DFT results

According to r2SCAN, trigonal Ba$_4$Ir$_2$O$_9$ (01-12) (No. 164) has a work function φ of 3.38 eV.
At the r2SCAN level, a (101̄0) slab of Zr₂TlN MAX phase shows a work function φ of 3.63 eV.
At the r2SCAN level, the (210) surface of TaRuP (Pnma) shows a work function φ of 4.45 eV.
At the r2SCAN level, tetragonal Hf$_2$IrN$_2$ (001) (No. 139) shows a work function φ of 2.15 eV.
According to r2SCAN, tetragonal NbAuAl$_2$ (102) (No. 123) has a work function φ of 4.68 eV.
According to r2SCAN, hexagonal Sc$_3$V$_2$Si$_3$ (11-22) (No. 193) has a work function φ of 3.65 eV.
According to r2SCAN+rVV10, monoclinic TiMo$_2$C$_2$ (11-1) (No. 15) has a work function φ of 3.53 eV.
At the r2SCAN level, hexagonal Hf$_4$AlC$_2$N (10-12) (No. 194) shows a work function φ of 3.38 eV.
According to r2SCAN, the (041) surface of Y3Ni2Ge3 (Cmcm) (no spin) has a work function φ of 3.14 eV.
According to r2SCAN+rVV10, CsCl-type OsAl (310) has a work function φ of 4.45 eV.
According to LDA, C54 TiGe$_2$ (001) has a work function φ of 4.30 eV.
According to r2SCAN, orthorhombic Pd$_6$BiSb (221) (No. 51) has a work function φ of 4.63 eV.
At the r2SCAN level, cubic Hf (100) (No. 225) shows a work function φ of 4.09 eV. When Hf (P63/mmc) is measured, the work function is 3.9 eV (commercially pure, 0.2-3% Zr).
According to r2SCAN, orthorhombic WReB (110) (No. 69) has a work function φ of 4.37 eV.
According to r2SCAN, monoclinic Sc$_2$FeSi$_2$ (20-1) (No. 12) has a work function φ of 3.12 eV.
At the r2SCAN level, orthorhombic Sr$_2$Pd (100) (No. 62) shows a work function φ of 2.62 eV.
At the r2SCAN+rVV10 level, the (10-2) surface of NbSe3 (P21/m) shows a work function φ of 4.77 eV.
At the r2SCAN level, the (101) surface of TaNiGe (Pnma) (no spin) shows a work function φ of 4.70 eV.
At the r2SCAN level, the (100) surface of YZr4N4 (I4/m) shows a work function φ of 2.67 eV.
At the r2SCAN level, orthorhombic Th$_2$HgPb$_5$ (201) (No. 55) shows a work function φ of 3.73 eV.
According to r2SCAN, tetragonal Nb$_2$Mo (112) (No. 139) has a work function φ of 3.80 eV.
At the r2SCAN+rVV10 level, the (0001) surface of 1T-HfTe2 (P-3m1) shows a work function φ of 4.89 eV.
At the r2SCAN level, orthorhombic SrAg$_2$In$_2$ (113) (No. 62) shows a work function φ of 3.64 eV.
At the r2SCAN+rVV10 level, orthorhombic Sc$_5$Ge$_4$ (100) (No. 62) shows a work function φ of 3.75 eV.